Relaxed structures from a DFT study of an N vacancy near the interface of pseudomorphic Al0.5Ga0.5N on GaN(0001)

They can include metastable forms and reference structures, such as a clean host or a free molecule. Learned potentials proposed many of the starting structures, and made any amorphous part.

A periodic cell (Al40Ga120N159, net moment 1 μB), relaxed in r2SCAN:
319
Lattice="12.7344 0 0 0 11.0283 0 0 0 25.6158" pbc="T T T"
N 0.002 1.84 0.726
N 3.181 1.838 0.68
N 6.368 1.839 0.725
N 9.549 1.837 0.68
N 1.589 4.595 0.68
N 4.776 4.596 0.725
N 7.956 4.594 0.68
N 11.144 4.596 0.726
N 3.185 7.354 0.725
N 6.365 7.352 0.68
N 9.552 7.354 0.727
N 12.732 7.352 0.681
N 1.593 10.111 0.726
N 4.773 10.109 0.68
N 7.96 10.111 0.726
N 11.141 10.109 0.681
Ga 1.597 0.923 1.349
Ga 4.769 0.916 1.336
Ga 7.963 0.923 1.348
Ga 11.137 0.917 1.337
Ga 0.005 3.68 1.349
Ga 3.178 3.673 1.336
Ga 6.371 3.679 1.348
Ga 9.545 3.673 1.336
Ga 1.586 6.431 1.336
Ga 4.78 6.437 1.348
Ga 7.953 6.43 1.336
Ga 11.148 6.437 1.349
Ga 3.188 9.194 1.349
Ga 6.361 9.188 1.336
Ga 9.556 9.194 1.348
Ga 12.729 9.188 1.337
N 1.594 0.92 3.304
N 4.773 0.918 3.296
N 7.961 0.92 3.304
N 11.141 0.918 3.297
N 0.002 3.677 3.304
N 3.181 3.675 3.296
N 6.369 3.677 3.303
N 9.549 3.675 3.296
N 1.59 6.432 3.297
N 4.777 6.434 3.303
N 7.957 6.432 3.296
N 11.145 6.434 3.304
N 3.185 9.191 3.304
N 6.365 9.189 3.296
N 9.553 9.192 3.304
N 12.733 9.19 3.297
Ga 0 1.838 3.933
Ga 3.185 1.839 3.936
Ga 6.366 1.838 3.932
Ga 9.552 1.839 3.935
Ga 1.593 4.596 3.936
Ga 4.774 4.595 3.931
Ga 7.96 4.596 3.935
Ga 11.142 4.595 3.932
Ga 0.001 7.353 3.936
Ga 3.183 7.352 3.932
Ga 6.368 7.353 3.935
Ga 9.55 7.352 3.931
Ga 1.591 10.109 3.932
Ga 4.776 10.11 3.936
Ga 7.958 10.109 3.931
Ga 11.144 10.11 3.936
N 0.001 1.838 5.892
N 3.185 1.838 5.894
N 6.367 1.837 5.891
N 9.553 1.838 5.893
N 1.593 4.595 5.894
N 4.775 4.594 5.89
N 7.96 4.595 5.892
N 11.144 4.594 5.891
N 0.001 7.353 5.894
N 3.184 7.352 5.891
N 6.368 7.352 5.892
N 9.551 7.352 5.89
N 1.592 10.11 5.892
N 4.776 10.109 5.893
N 7.96 10.108 5.89
N 11.144 10.11 5.894
Ga 1.592 0.919 6.527
Ga 4.776 0.919 6.526
Ga 7.96 0.918 6.524
Ga 11.145 0.919 6.527
Ga 0 3.675 6.528
Ga 3.184 3.676 6.527
Ga 6.367 3.676 6.525
Ga 9.552 3.676 6.525
Ga 1.593 6.433 6.526
Ga 4.775 6.432 6.525
Ga 7.96 6.433 6.524
Ga 11.143 6.433 6.525
Ga 0.002 9.191 6.527
Ga 3.183 9.19 6.526
Ga 6.368 9.19 6.525
Ga 9.551 9.19 6.524
N 1.594 0.919 8.487
N 4.777 0.918 8.484
N 7.961 0.918 8.483
N 11.146 0.919 8.485
N 0.001 3.674 8.488
N 3.184 3.675 8.484
N 6.367 3.675 8.484
N 9.552 3.676 8.482
N 1.592 6.432 8.483
N 4.775 6.431 8.484
N 7.96 6.432 8.481
N 11.143 6.433 8.484
N 0.003 9.192 8.485
N 3.183 9.191 8.486
N 6.368 9.189 8.481
N 9.552 9.189 8.483
Ga 0.003 1.836 9.124
Ga 3.186 1.838 9.118
Ga 6.369 1.837 9.117
Ga 9.553 1.838 9.116
Ga 1.594 4.595 9.118
Ga 4.775 4.594 9.119
Ga 7.961 4.595 9.115
Ga 11.142 4.594 9.118
Ga 0.002 7.353 9.116
Ga 3.184 7.351 9.118
Ga 6.369 7.351 9.115
Ga 9.55 7.351 9.117
Ga 1.592 10.111 9.124
Ga 4.778 10.108 9.115
Ga 7.96 10.107 9.116
Ga 11.145 10.109 9.117
N 0.006 1.834 11.089
N 3.19 1.839 11.078
N 6.368 1.836 11.076
N 9.556 1.838 11.071
N 1.596 4.595 11.077
N 4.772 4.591 11.08
N 7.961 4.594 11.07
N 11.14 4.593 11.077
N 6.369 7.349 11.069
N 9.549 7.349 11.076
N 0.002 7.355 11.071
N 3.182 7.351 11.075
N 1.592 10.115 11.088
N 4.78 10.108 11.072
N 7.959 10.106 11.074
N 11.146 10.11 11.072
Ga 1.604 0.925 11.721
Ga 4.78 0.914 11.711
Ga 7.963 0.917 11.704
Ga 11.142 0.917 11.717
Ga 0 3.679 11.707
Ga 3.183 3.673 11.72
Ga 6.369 3.675 11.706
Ga 9.548 3.674 11.716
Ga 1.59 6.434 11.714
Ga 4.776 6.432 11.706
Ga 7.957 6.429 11.715
Ga 11.144 6.434 11.705
Ga -0.001 9.191 11.717
Ga 3.188 9.189 11.705
Ga 6.37 9.184 11.713
Ga 9.553 9.189 11.704
N 1.643 0.949 13.705
N 4.752 0.894 13.685
N 7.993 0.931 13.656
N 11.115 0.902 13.683
N 3.15 3.65 13.701
N 0.026 3.696 13.657
N 6.394 3.69 13.658
N 9.516 3.655 13.681
N 1.558 6.42 13.676
N 4.803 6.447 13.659
N 7.928 6.409 13.68
N 11.174 6.453 13.658
N 3.216 9.206 13.656
N 6.343 9.162 13.675
N 9.586 9.206 13.657
N 12.707 9.18 13.683
Al 3.214 1.838 14.282
Ga 6.378 1.836 14.282
Al 9.549 1.836 14.264
Ga 12.731 1.849 14.28
Al 1.578 4.605 14.271
Ga 4.776 4.594 14.289
Al 7.954 4.59 14.266
Ga 11.137 4.598 14.278
Al 6.367 7.342 14.266
Ga 3.182 7.35 14.279
Ga 9.549 7.351 14.277
Al 12.732 7.357 14.265
Ga 1.601 10.106 14.282
Al 4.784 10.09 14.266
Ga 7.961 10.103 14.276
Al 11.143 10.111 14.265
N 4.773 10.013 16.148
N 6.382 1.839 16.233
N 9.506 1.814 16.159
N 0.02 1.863 16.234
N 1.495 4.643 16.151
N 4.765 4.584 16.241
N 7.907 4.561 16.159
N 11.151 4.615 16.235
N 6.331 7.3 16.159
N 3.203 7.369 16.235
N 9.571 7.366 16.235
N 12.686 7.359 16.159
N 1.631 10.149 16.237
N 7.99 10.116 16.233
N 11.105 10.096 16.159
Ga 4.692 0.876 16.737
Al 1.588 0.946 16.803
Al 7.949 0.911 16.8
Ga 11.12 0.915 16.806
Ga 3.073 3.61 16.765
Al 6.343 3.661 16.8
Ga 9.527 3.667 16.805
Al 12.725 3.695 16.799
Al 4.762 6.416 16.8
Ga 7.946 6.411 16.805
Al 11.14 6.441 16.799
Ga 1.567 6.457 16.81
Al 3.198 9.19 16.799
Ga 6.374 9.153 16.807
Al 9.554 9.189 16.8
Ga 12.72 9.202 16.807
N 4.735 0.898 18.739
N 7.992 0.935 18.692
N 1.636 0.95 18.681
N 0.027 3.703 18.692
N 6.395 3.693 18.692
N 4.805 6.452 18.692
N 11.175 6.457 18.694
N 3.218 9.21 18.691
N 9.587 9.21 18.694
N 11.11 0.903 18.764
N 3.14 3.661 18.758
N 9.513 3.656 18.764
N 1.553 6.424 18.768
N 7.925 6.41 18.764
N 6.338 9.165 18.766
N 12.703 9.181 18.764
Al 3.187 1.844 19.325
Ga 6.365 1.836 19.317
Al 9.541 1.835 19.332
Ga 0.004 1.853 19.33
Al 1.582 4.599 19.329
Ga 4.772 4.596 19.321
Al 7.947 4.588 19.332
Ga 11.142 4.603 19.333
Al 6.359 7.344 19.333
Ga 3.189 7.357 19.335
Ga 9.553 7.356 19.334
Al 12.725 7.356 19.335
Ga 1.605 10.115 19.328
Al 4.772 10.107 19.321
Ga 7.965 10.111 19.334
Al 11.136 10.11 19.335
N 3.148 1.818 21.219
N 9.513 1.818 21.224
N 1.552 4.578 21.223
N 7.92 4.573 21.224
N 6.329 7.33 21.225
N 12.695 7.336 21.227
N 4.74 10.09 21.217
N 11.105 10.091 21.226
N 0.032 1.858 21.29
N 6.395 1.855 21.286
N 4.803 4.613 21.289
N 11.17 4.615 21.295
N 3.213 7.372 21.296
N 9.579 7.371 21.296
N 1.623 10.132 21.289
N 7.989 10.127 21.296
Al 1.597 0.925 21.863
Ga 4.766 0.914 21.859
Al 7.96 0.922 21.862
Ga 11.132 0.916 21.863
Al 0.002 3.681 21.863
Ga 3.172 3.673 21.859
Al 6.367 3.677 21.859
Ga 9.538 3.671 21.863
Ga 1.58 6.431 21.863
Al 4.777 6.434 21.863
Ga 7.947 6.427 21.863
Al 11.144 6.438 21.866
Al 3.188 9.195 21.861
Ga 6.356 9.184 21.861
Al 9.553 9.193 21.866
Ga 12.725 9.189 21.863
N 1.627 0.941 23.758
N 4.74 0.899 23.82
N 7.993 0.941 23.758
N 11.108 0.9 23.822
N 0.034 3.698 23.758
N 3.147 3.657 23.82
N 6.401 3.696 23.756
N 9.515 3.657 23.823
N 1.556 6.415 23.822
N 7.923 6.413 23.823
N 4.81 6.454 23.759
N 11.177 6.455 23.761
N 3.219 9.213 23.757
N 6.331 9.171 23.821
N 9.586 9.212 23.761
N 12.7 9.172 23.822
Ga 0.004 1.842 24.39
Al 3.18 1.838 24.396
Ga 6.37 1.841 24.388
Al 9.546 1.837 24.397
Al 1.588 4.594 24.396
Ga 4.779 4.598 24.388
Al 7.954 4.593 24.396
Ga 11.146 4.599 24.39
Ga 3.188 7.356 24.388
Al 6.363 7.351 24.397
Ga 9.554 7.356 24.39
Al 12.731 7.352 24.398
Ga 1.597 10.114 24.389
Al 4.772 10.109 24.396
Ga 7.962 10.113 24.388
Al 11.139 10.109 24.398

A periodic cell (Al40Ga120N159, charge +1), relaxed in r2SCAN:
319
Lattice="12.7344 0 0 0 11.0283 0 0 0 25.6158" pbc="T T T"
N 0 1.838 0.731
N 3.18 1.836 0.685
N 6.367 1.838 0.73
N 9.547 1.836 0.684
N 1.589 4.593 0.685
N 4.775 4.595 0.73
N 7.955 4.593 0.683
N 11.143 4.595 0.73
N 3.184 7.353 0.73
N 6.364 7.351 0.683
N 9.551 7.352 0.729
N 12.731 7.35 0.684
N 1.592 10.11 0.731
N 4.772 10.108 0.684
N 7.959 10.11 0.729
N 11.139 10.107 0.685
Ga 4.768 0.915 1.343
Ga 11.135 0.915 1.342
Ga 3.177 3.672 1.343
Ga 9.543 3.672 1.341
Ga 1.585 6.429 1.342
Ga 7.952 6.429 1.34
Ga 6.36 9.187 1.341
Ga 12.727 9.186 1.342
Ga 1.595 0.921 1.355
Ga 7.963 0.921 1.353
Ga 0.004 3.679 1.354
Ga 6.371 3.679 1.354
Ga 4.779 6.436 1.353
Ga 11.146 6.436 1.353
Ga 3.187 9.193 1.354
Ga 9.554 9.193 1.353
N 1.593 0.92 3.309
N 4.772 0.918 3.301
N 7.959 0.92 3.307
N 11.14 0.918 3.3
N 0.001 3.677 3.308
N 3.18 3.675 3.301
N 6.367 3.677 3.308
N 9.548 3.675 3.3
N 1.589 6.432 3.301
N 4.776 6.434 3.307
N 7.956 6.432 3.299
N 11.143 6.434 3.307
N 3.184 9.191 3.308
N 6.364 9.189 3.3
N 9.551 9.191 3.307
N 12.731 9.189 3.301
Ga 3.183 1.838 3.939
Ga 6.365 1.837 3.934
Ga 9.551 1.838 3.937
Ga 12.732 1.837 3.935
Ga 1.591 4.595 3.938
Ga 4.773 4.595 3.934
Ga 7.959 4.596 3.937
Ga 11.141 4.595 3.934
Ga 0 7.353 3.938
Ga 3.182 7.352 3.934
Ga 6.367 7.353 3.937
Ga 9.549 7.352 3.933
Ga 1.59 10.108 3.935
Ga 4.775 10.11 3.938
Ga 7.957 10.108 3.933
Ga 11.142 10.11 3.938
N -0.001 1.838 5.896
N 3.183 1.838 5.898
N 6.366 1.838 5.895
N 9.551 1.838 5.896
N 1.591 4.595 5.897
N 4.774 4.595 5.895
N 7.959 4.596 5.895
N 11.142 4.595 5.894
N 0 7.353 5.896
N 3.182 7.353 5.894
N 6.367 7.353 5.895
N 9.55 7.352 5.893
N 1.591 10.11 5.896
N 4.775 10.11 5.897
N 7.958 10.109 5.893
N 11.142 10.11 5.896
Ga 1.59 0.919 6.526
Ga 4.775 0.919 6.525
Ga 7.959 0.919 6.523
Ga 11.142 0.919 6.525
Ga 3.183 3.677 6.525
Ga 6.367 3.677 6.523
Ga 9.55 3.676 6.524
Ga 12.733 3.676 6.524
Ga 1.591 6.434 6.524
Ga 4.774 6.434 6.523
Ga 7.959 6.434 6.523
Ga 11.141 6.433 6.524
Ga -0.001 9.191 6.525
Ga 3.182 9.19 6.525
Ga 6.367 9.191 6.523
Ga 9.55 9.19 6.524
N 1.591 0.919 8.492
N 4.775 0.92 8.488
N 7.959 0.919 8.486
N 11.143 0.919 8.486
N -0.001 3.676 8.488
N 3.184 3.676 8.489
N 6.368 3.677 8.485
N 9.551 3.677 8.483
N 1.591 6.434 8.485
N 4.775 6.435 8.486
N 7.959 6.434 8.483
N 11.142 6.434 8.486
N 0 9.191 8.486
N 3.182 9.191 8.489
N 6.367 9.191 8.483
N 9.55 9.191 8.486
Ga 3.184 1.839 9.111
Ga 6.369 1.839 9.11
Ga 9.552 1.84 9.111
Ga 12.732 1.838 9.115
Ga 1.59 4.598 9.109
Ga 4.777 4.597 9.11
Ga 7.962 4.598 9.11
Ga 11.14 4.596 9.114
Ga 0 7.353 9.112
Ga 3.182 7.351 9.114
Ga 6.369 7.354 9.111
Ga 9.549 7.352 9.114
Ga 1.589 10.108 9.115
Ga 4.777 10.108 9.109
Ga 7.958 10.109 9.114
Ga 11.142 10.11 9.112
N 3.187 1.84 11.086
N 6.369 1.839 11.076
N 9.554 1.84 11.072
N 12.733 1.836 11.085
N 1.592 4.598 11.073
N 4.777 4.597 11.076
N 7.963 4.598 11.07
N 11.141 4.594 11.077
N 0.002 7.354 11.073
N 3.18 7.351 11.078
N 6.37 7.355 11.071
N 9.548 7.351 11.077
N 1.589 10.109 11.085
N 4.778 10.109 11.073
N 7.956 10.108 11.077
N 11.144 10.111 11.073
Ga 1.589 0.918 11.69
Ga 4.786 0.914 11.687
Ga 7.965 0.919 11.697
Ga 11.137 0.916 11.709
Ga 3.184 3.688 11.687
Ga 6.373 3.681 11.695
Ga 9.549 3.676 11.709
Ga 12.733 3.68 11.699
Ga 1.589 6.435 11.71
Ga 4.779 6.439 11.697
Ga 7.958 6.434 11.71
Ga 11.142 6.434 11.699
Ga 3.185 9.189 11.699
Ga 6.368 9.188 11.71
Ga 9.551 9.19 11.699
Ga 12.728 9.187 11.71
N 1.632 0.942 13.686
N 4.752 0.905 13.683
N 7.991 0.938 13.655
N 11.114 0.9 13.683
N 0.033 3.693 13.658
N 3.159 3.664 13.683
N 6.402 3.698 13.653
N 9.521 3.659 13.68
N 1.562 6.411 13.683
N 7.926 6.419 13.68
N 4.807 6.454 13.656
N 11.174 6.451 13.657
N 3.214 9.21 13.658
N 6.332 9.177 13.683
N 9.581 9.209 13.657
N 12.704 9.172 13.684
Al 3.203 1.85 14.127
Ga 6.383 1.849 14.266
Al 9.55 1.84 14.257
Ga 12.725 1.845 14.266
Al 1.589 4.594 14.258
Ga 4.792 4.606 14.267
Al 7.963 4.601 14.258
Ga 11.141 4.598 14.271
Al 0 7.347 14.258
Ga 3.185 7.351 14.27
Al 6.368 7.356 14.259
Ga 9.551 7.354 14.271
Ga 1.592 10.098 14.266
Al 4.773 10.107 14.258
Ga 7.96 10.11 14.27
Al 11.14 10.107 14.259
N 9.509 1.82 16.154
N 0.025 1.852 16.229
N 6.387 1.861 16.226
N 1.574 4.545 16.155
N 4.804 4.606 16.226
N 7.925 4.58 16.154
N 11.176 4.606 16.231
N 6.325 7.34 16.156
N 12.706 7.319 16.155
N 3.211 7.371 16.23
N 9.58 7.368 16.231
N 1.617 10.123 16.229
N 4.721 10.119 16.155
N 7.983 10.128 16.23
N 11.107 10.086 16.157
Al 1.475 0.852 16.848
Ga 4.753 0.945 16.796
Al 7.957 0.918 16.8
Ga 11.106 0.905 16.808
Ga 3.196 3.643 16.796
Al 0.002 3.678 16.804
Al 6.378 3.685 16.799
Ga 9.541 3.674 16.805
Ga 1.592 6.42 16.807
Al 4.776 6.439 16.8
Ga 7.948 6.433 16.804
Al 11.143 6.429 16.799
Al 3.186 9.191 16.804
Ga 6.356 9.194 16.805
Al 9.548 9.188 16.799
Ga 12.707 9.162 16.808
N 1.622 0.936 18.692
N 4.729 0.905 18.747
N 7.987 0.939 18.689
N 3.15 3.643 18.747
N 0.031 3.693 18.691
N 6.401 3.696 18.688
N 4.806 6.449 18.689
N 11.175 6.451 18.69
N 3.213 9.207 18.691
N 9.581 9.21 18.69
N 11.107 0.898 18.76
N 9.516 3.656 18.76
N 1.559 6.408 18.759
N 7.923 6.415 18.759
N 6.328 9.174 18.758
N 12.7 9.168 18.76
Al 3.175 1.833 19.341
Ga 6.374 1.847 19.336
Al 9.539 1.836 19.337
Al 1.581 4.588 19.332
Ga 4.786 4.598 19.335
Al 7.953 4.594 19.335
Ga 11.144 4.6 19.339
Al 6.359 7.349 19.334
Al 12.726 7.342 19.337
Ga 3.19 7.35 19.34
Ga 9.555 7.356 19.337
Al 4.765 10.103 19.332
Ga 7.963 10.113 19.338
Al 11.132 10.102 19.338
Ga 12.724 1.85 19.35
Ga 1.597 10.094 19.35
N 3.143 1.814 21.222
N 9.511 1.816 21.224
N 1.556 4.57 21.219
N 7.92 4.573 21.223
N 6.328 7.331 21.222
N 12.697 7.329 21.224
N 4.735 10.09 21.219
N 11.104 10.086 21.225
N 0.028 1.853 21.296
N 6.392 1.854 21.29
N 4.801 4.61 21.289
N 11.172 4.611 21.294
N 3.212 7.369 21.294
N 9.579 7.369 21.294
N 1.619 10.126 21.296
N 7.987 10.126 21.293
Al 1.593 0.92 21.875
Ga 4.763 0.912 21.872
Al 7.96 0.92 21.87
Ga 11.127 0.91 21.873
Al 0.002 3.679 21.872
Ga 3.172 3.669 21.872
Al 6.369 3.678 21.869
Ga 9.538 3.67 21.87
Ga 1.581 6.425 21.87
Al 4.778 6.434 21.869
Ga 7.947 6.427 21.869
Al 11.144 6.434 21.87
Al 3.187 9.191 21.872
Ga 6.355 9.184 21.868
Al 9.551 9.191 21.87
Ga 12.72 9.181 21.873
N 1.625 0.938 23.763
N 4.738 0.898 23.824
N 7.992 0.939 23.76
N 11.106 0.898 23.825
N 0.035 3.696 23.762
N 3.147 3.654 23.824
N 6.4 3.696 23.76
N 9.514 3.655 23.824
N 1.556 6.411 23.823
N 7.922 6.412 23.823
N 4.809 6.452 23.76
N 11.177 6.453 23.761
N 3.218 9.21 23.761
N 6.33 9.17 23.823
N 9.584 9.21 23.761
N 12.698 9.169 23.825
Ga 0.002 1.84 24.398
Al 3.178 1.835 24.406
Ga 6.37 1.84 24.397
Al 9.545 1.836 24.404
Al 1.587 4.592 24.405
Ga 4.779 4.597 24.397
Al 7.954 4.593 24.403
Ga 11.145 4.597 24.396
Al 6.362 7.349 24.403
Al 12.729 7.348 24.404
Ga 3.187 7.353 24.396
Ga 9.553 7.354 24.396
Ga 1.595 10.11 24.398
Al 4.77 10.106 24.405
Ga 7.961 10.111 24.396
Al 11.137 10.106 24.405

A periodic cell (Al40Ga120N159, charge -2, net moment 1 μB), relaxed in r2SCAN:
319
Lattice="12.7344 0 0 0 11.0283 0 0 0 25.6158" pbc="T T T"
N 3.179 1.841 0.67
N 6.366 1.842 0.717
N 9.545 1.84 0.672
N 12.733 1.842 0.72
N 1.587 4.598 0.672
N 4.774 4.599 0.716
N 7.953 4.597 0.672
N 11.14 4.6 0.722
N 3.182 7.358 0.719
N 6.362 7.355 0.671
N 9.549 7.356 0.72
N 12.728 7.355 0.676
N 1.591 10.114 0.718
N 4.771 10.112 0.671
N 7.957 10.114 0.716
N 11.137 10.112 0.674
Ga 1.595 0.926 1.344
Ga 4.766 0.919 1.33
Ga 7.961 0.925 1.344
Ga 11.134 0.919 1.333
Ga 0.003 3.683 1.345
Ga 3.175 3.676 1.33
Ga 6.369 3.682 1.343
Ga 9.541 3.676 1.333
Ga 1.584 6.433 1.332
Ga 4.778 6.439 1.342
Ga 7.95 6.433 1.332
Ga 11.145 6.44 1.347
Ga 3.187 9.197 1.345
Ga 6.359 9.19 1.331
Ga 9.553 9.197 1.344
Ga 12.727 9.191 1.333
N 1.595 0.92 3.297
N 4.775 0.917 3.288
N 7.963 0.92 3.297
N 11.143 0.918 3.29
N 0.003 3.677 3.298
N 3.182 3.675 3.288
N 6.37 3.677 3.296
N 9.551 3.675 3.291
N 1.591 6.431 3.29
N 4.778 6.434 3.295
N 7.959 6.431 3.289
N 11.146 6.434 3.3
N 0 9.189 3.291
N 3.187 9.191 3.298
N 6.367 9.188 3.289
N 9.555 9.191 3.297
Ga 0.001 1.837 3.932
Ga 3.186 1.838 3.934
Ga 6.368 1.837 3.93
Ga 9.554 1.838 3.935
Ga 1.594 4.595 3.936
Ga 4.775 4.594 3.929
Ga 7.961 4.595 3.934
Ga 11.144 4.594 3.933
Ga 0.003 7.352 3.937
Ga 3.184 7.35 3.931
Ga 6.369 7.351 3.933
Ga 9.552 7.351 3.931
Ga 1.593 10.109 3.931
Ga 4.778 10.109 3.934
Ga 7.96 10.107 3.929
Ga 11.146 10.109 3.936
N 0.006 1.835 5.889
N 3.189 1.834 5.888
N 6.373 1.834 5.886
N 9.559 1.834 5.889
N 1.597 4.591 5.891
N 4.778 4.59 5.885
N 7.965 4.591 5.888
N 11.149 4.591 5.89
N 0.006 7.349 5.892
N 3.187 7.346 5.888
N 6.372 7.345 5.887
N 9.556 7.348 5.888
N 1.596 10.106 5.887
N 4.78 10.104 5.888
N 7.965 10.104 5.885
N 11.149 10.106 5.891
Ga 1.597 0.915 6.529
Ga 4.781 0.914 6.526
Ga 7.966 0.914 6.523
Ga 11.151 0.916 6.531
Ga 0.006 3.671 6.534
Ga 3.189 3.672 6.529
Ga 6.371 3.673 6.525
Ga 9.557 3.672 6.528
Ga 1.597 6.427 6.533
Ga 4.779 6.427 6.528
Ga 7.965 6.428 6.527
Ga 11.148 6.429 6.53
Ga 0.007 9.187 6.531
Ga 3.186 9.184 6.526
Ga 6.374 9.183 6.523
Ga 9.557 9.185 6.527
N 1.603 0.912 8.486
N 4.787 0.909 8.48
N 7.974 0.909 8.478
N 11.159 0.913 8.487
N 0.011 3.667 8.494
N 3.192 3.667 8.483
N 6.374 3.673 8.481
N 9.561 3.669 8.483
N 1.6 6.422 8.489
N 4.782 6.421 8.486
N 7.969 6.425 8.482
N 11.153 6.426 8.488
N 0.013 9.184 8.487
N 3.188 9.18 8.482
N 6.38 9.176 8.476
N 9.563 9.182 8.484
Ga 0.016 1.828 9.136
Ga 3.196 1.83 9.122
Ga 6.383 1.832 9.109
Ga 9.565 1.831 9.119
Ga 1.607 4.584 9.135
Ga 4.779 4.583 9.131
Ga 7.968 4.587 9.121
Ga 11.152 4.587 9.127
Ga 0.011 7.346 9.126
Ga 3.191 7.342 9.126
Ga 6.376 7.339 9.12
Ga 9.559 7.343 9.124
Ga 1.602 10.105 9.132
Ga 4.787 10.093 9.107
Ga 7.968 10.099 9.117
Ga 11.155 10.102 9.123
N 0.024 1.824 11.098
N 3.208 1.823 11.074
N 6.393 1.832 11.057
N 9.572 1.83 11.073
N 1.614 4.579 11.093
N 4.773 4.574 11.091
N 7.97 4.584 11.075
N 11.151 4.586 11.085
N 0.014 7.349 11.08
N 3.191 7.338 11.082
N 6.375 7.33 11.074
N 9.557 7.34 11.083
N 1.604 10.11 11.094
N 4.792 10.08 11.052
N 7.969 10.094 11.073
N 11.159 10.102 11.078
Ga 1.629 0.92 11.746
Ga 4.81 0.892 11.68
Ga 7.978 0.907 11.701
Ga 11.159 0.91 11.725
Ga 0.012 3.669 11.72
Ga 6.374 3.665 11.713
Ga 9.558 3.665 11.723
Ga 1.601 6.421 11.727
Ga 4.781 6.413 11.722
Ga 7.966 6.418 11.723
Ga 11.156 6.428 11.716
Ga 0.015 9.187 11.731
Ga 3.197 9.18 11.711
Ga 6.379 9.168 11.712
Ga 9.565 9.181 11.71
Ga 3.194 3.642 11.761
N 4.824 0.844 13.609
N 8.021 0.918 13.649
N 11.131 0.897 13.687
N 1.675 0.95 13.723
N 3.158 3.597 13.745
N 9.524 3.649 13.69
N 0.033 3.691 13.666
N 6.398 3.682 13.662
N 1.566 6.41 13.684
N 4.804 6.423 13.676
N 7.937 6.396 13.687
N 11.184 6.45 13.669
N 6.363 9.132 13.673
N 3.224 9.198 13.66
N 9.6 9.198 13.662
N 12.723 9.18 13.697
Ga 0.018 1.843 14.294
Ga 6.399 1.82 14.271
Al 9.564 1.828 14.269
Al 1.59 4.59 14.296
Ga 4.763 4.561 14.328
Al 7.954 4.577 14.273
Ga 11.146 4.593 14.289
Ga 3.187 7.344 14.29
Al 6.369 7.319 14.275
Ga 9.555 7.344 14.282
Al 0.01 7.358 14.278
Ga 1.619 10.121 14.309
Al 4.806 10.069 14.257
Ga 7.971 10.093 14.275
Al 11.155 10.108 14.272
Al 3.312 1.751 14.358
N 4.792 9.985 16.138
N 6.427 1.844 16.219
N 9.501 1.815 16.162
N 12.695 1.881 16.24
N 7.895 4.56 16.166
N 11.132 4.629 16.247
N 1.449 4.695 16.159
N 6.323 7.277 16.166
N 3.195 7.382 16.245
N 9.565 7.368 16.241
N 12.678 7.395 16.171
N 7.993 10.109 16.234
N 11.1 10.102 16.166
N 4.714 4.544 16.273
N 1.645 10.219 16.263
Ga 4.659 0.915 16.578
Al 7.949 0.908 16.795
Ga 11.108 0.922 16.807
Al 1.607 1.102 16.826
Ga 2.915 3.503 16.837
Al 6.317 3.652 16.795
Ga 9.514 3.667 16.802
Al 12.712 3.709 16.804
Al 4.738 6.389 16.802
Ga 7.939 6.405 16.805
Ga 1.556 6.479 16.815
Al 11.139 6.456 16.801
Ga 6.371 9.141 16.801
Ga 0.004 9.245 16.809
Al 3.201 9.215 16.793
Al 9.555 9.191 16.8
N 4.7 0.92 18.677
N 7.98 0.94 18.692
N 1.608 0.955 18.72
N 0.016 3.717 18.706
N 6.383 3.701 18.694
N 4.798 6.465 18.697
N 11.166 6.468 18.699
N 3.207 9.221 18.691
N 9.58 9.216 18.697
N 11.094 0.912 18.773
N 3.125 3.706 18.84
N 9.501 3.663 18.767
N 1.54 6.445 18.781
N 7.916 6.416 18.769
N 6.331 9.174 18.764
N 12.692 9.194 18.77
Ga 6.331 1.836 19.281
Al 9.526 1.842 19.329
Al 3.169 1.867 19.312
Ga 12.725 1.863 19.334
Al 1.567 4.624 19.35
Ga 4.76 4.61 19.323
Al 7.933 4.591 19.326
Ga 11.13 4.611 19.33
Ga 3.182 7.371 19.328
Al 6.348 7.355 19.326
Ga 9.544 7.363 19.33
Al 12.716 7.373 19.334
Ga 1.595 10.131 19.323
Al 4.759 10.138 19.285
Ga 7.955 10.118 19.325
Al 11.128 10.12 19.333
N 3.141 1.825 21.22
N 9.502 1.826 21.224
N 1.532 4.595 21.244
N 7.911 4.58 21.222
N 6.322 7.34 21.222
N 12.683 7.347 21.229
N 4.732 10.104 21.197
N 11.096 10.099 21.227
N 0.018 1.869 21.299
N 6.382 1.86 21.269
N 4.802 4.626 21.301
N 11.157 4.624 21.297
N 3.207 7.382 21.296
N 9.57 7.379 21.295
N 1.614 10.137 21.294
N 7.982 10.134 21.291
Ga 4.756 0.923 21.847
Al 7.946 0.93 21.848
Ga 3.164 3.683 21.842
Al 6.358 3.681 21.849
Al 3.184 9.207 21.849
Ga 6.344 9.197 21.845
Al 1.589 0.933 21.853
Ga 11.121 0.924 21.859
Ga 9.528 3.679 21.858
Al 12.723 3.691 21.866
Ga 1.572 6.446 21.863
Al 4.771 6.443 21.859
Ga 7.937 6.434 21.855
Al 11.135 6.446 21.862
Al 9.544 9.201 21.86
Ga 12.718 9.199 21.859
N 7.986 0.947 23.747
N 6.397 3.699 23.749
N 3.216 9.221 23.749
N 1.62 0.948 23.752
N 4.734 0.905 23.812
N 11.099 0.905 23.819
N 0.025 3.704 23.761
N 3.141 3.663 23.813
N 9.508 3.662 23.819
N 1.55 6.425 23.823
N 7.917 6.418 23.817
N 4.805 6.462 23.756
N 11.171 6.461 23.758
N 6.324 9.177 23.81
N 9.58 9.217 23.755
N 12.693 9.179 23.82
Al 3.175 1.844 24.385
Ga 6.364 1.846 24.381
Al 9.539 1.842 24.39
Ga 12.733 1.847 24.384
Al 1.583 4.601 24.389
Ga 4.773 4.603 24.377
Al 7.947 4.598 24.39
Ga 11.138 4.605 24.387
Ga 3.184 7.365 24.383
Al 6.357 7.358 24.389
Ga 9.548 7.361 24.385
Al 12.725 7.359 24.395
Ga 1.593 10.12 24.381
Al 4.767 10.115 24.389
Ga 7.955 10.119 24.379
Al 11.133 10.114 24.393
